## monoclinic ZrO2, Cl_O-F_O associate, charge -1, spin 1/2, on the O site with 3 Zr at a mean 2.09 Å and the O site with 3 Zr at a mean 2.09 Å, about C1 symmetry, nucleus: Zr with 7 O at 2.06 to 2.29 Å, 3.26 Å from the atom with the most spin
DD-PBE0 on HSE06 geometries results
remark: hardly checked against measurements for such a metal; this charge is never the stable one; much of the isotropic part may be the PAW potential's error; the isotropic part is numerically unsure by about 3 MHz; the orbital term is left out, and may be large; the isotropic part lacks core polarization
⁹¹Zr Fermi contact term A_iso: 17.8 MHz

## HfZrO4 (Pc, no. 7), Si_Hf-O_i associate, polar orthorhombic phase, Hf and Zr in alternate (001) planes, charge -1, spin 1/2, about C1 symmetry, nucleus: Zr with 8 O at 2.10 to 2.39 Å, 2.14 Å from the atom with the most spin
HSE results
remark: this charge is never the stable one; the isotropic part is numerically unsure by about 3 MHz; the isotropic part lacks core polarization
⁹¹Zr Fermi contact term A_iso: 12.1 MHz